- Ta6O13(TeO3)2 (P63/m): r2SCAN+rVV10 shortest contact between layers 2.67 Å
- orthorhombic Cu₂O₇Se₂ (Pba2, #32): r2SCAN+rVV10 shortest contact between layers 2.70 Å
- BiCrSe3 (P21/m): r2SCAN+rVV10 shortest contact between layers 3.83 Å
- orthorhombic C₄H₈AgNO₂S (P2₁2₁2₁, #19): r2SCAN+rVV10 shortest contact between layers 2.12 Å
- monoclinic NiNbS₂ (P2₁/c, #14): r2SCAN+rVV10 shortest contact between layers 3.48 Å
- monoclinic PtNiTe₄ (P2/m, #10): r2SCAN+rVV10 shortest contact between layers 3.42 Å
- monoclinic NiNbSe₂ (P2₁/c, #14): r2SCAN+rVV10 shortest contact between layers 3.60 Å
- monoclinic RhCo₃Te₈ (C2/m, #12): r2SCAN+rVV10 shortest contact between layers 3.51 Å